First-principles data

## hexagonal BN, Hᵢ-Hᵢ complex
HSE06 results
E_b for Fermi level in the middle of the gap (positive if bound): 2.35 eV
E_b for Fermi level at the conduction band minimum (positive if bound): -0.77 eV
E_b for neutral pair from neutral constituents (positive if bound): 4.03 eV

## Si, Nᵢ-C_Si complex
HSE06 results
E_b for C_Si× + Nᵢ• -> (C_Si-Nᵢ)• (positive if bound): 0.77 eV
E_b for C_Si× + Nᵢ× -> (C_Si-Nᵢ)× (positive if bound): 0.83 eV
E_b for C_Si× + Nᵢ′ -> (C_Si-Nᵢ)′ (positive if bound): 0.72 eV

## GaN, O_N-As_N complex
HSE06 results
E_b for As_N• + O_N• -> (As_N-O_N)•• (positive if bound): -0.26 eV
E_b for As_N× + O_N• -> (As_N-O_N)• (positive if bound): 0.08 eV

## monoclinic HfO2 (P21/c), S on O's site next to interstitial H
HSE06 results
remark: a level of S_O–H_i may be missing
E_b for Fermi level in the middle of the gap (positive if bound): 0.37 eV
E_b for Fermi level at the conduction band minimum (positive if bound): 0.25 eV
E_b for neutral pair from neutral constituents (positive if bound): 0.46 eV

## MgO, N_O-N_O complex
PBE0 results
remark: N_O–N_O(+4) may not be converged
E_b for N_O• + N_O••• -> (N_O-N_O)•••• (positive if bound): 3.78 eV

## zinc-blende GaAs (F-43m), Be on Ga's site next to In on Ga's site
HSE06 results
E_b for Be_Ga′ + In_Ga× -> (Be_Ga-In_Ga)′ (positive if bound): 0.03 eV

## tetragonal rutile SnO₂, Ta_Sn-N_O complex
HSE06 results
E_b for Fermi level in the middle of the gap (positive if bound): -0.17 eV
E_b for Fermi level at the conduction band minimum (positive if bound): 0.78 eV
E_b for neutral pair from neutral constituents (positive if bound): 1.13 eV

## tetragonal HfSiO₄ (I4₁/amd, no. 141), Hᵢ-Hᵢ complex
HSE06 results
E_b for Fermi level at the valence band maximum (positive if bound): -0.25 eV
E_b for Fermi level in the middle of the gap (positive if bound): -0.25 eV
E_b for Fermi level at the conduction band minimum (positive if bound): 0.03 eV
E_b for neutral pair from neutral constituents (positive if bound): 4.25 eV